Calculated properties

DFT (PBEsol) predicts that LaYAl2O6 in I-42m (+1.6% uniaxial strain along [100], other dimensions held) has a mean distance to the nearest neighbour of 2.000 Å, a shortest distance from Y to its first shell of neighbours of 2.334 Å and a longest distance from Y to its first shell of neighbours of 2.673 Å.